First-principles data

crystal	space group	functional	result
BaCuTe2S4	I-42m	r2SCAN	mean Bader charge (Ba) 1.51 e; mean Bader charge (Cu) 0.58 e; mean Bader charge (Te) 0.61 e; mean Bader charge (S) -0.83 e
La₆Ru₂Zn	No. 12	r2SCAN	mean Bader charge (La) 0.77 e; mean Bader charge (Ru) -1.59 e; mean Bader charge (Zn) -1.47 e
K₃Cu₂NiF₉	No. 5	r2SCAN+U	mean Bader charge (K) 0.90 e; mean Bader charge (Cu) 1.44 e; mean Bader charge (Ni) 1.49 e; mean Bader charge (F) -0.79 e
ThRh₂B₂C	No. 139	r2SCAN	mean Bader charge (Th) 2.10 e; mean Bader charge (Rh) -0.54 e; mean Bader charge (B) 0.71 e; mean Bader charge (C) -2.43 e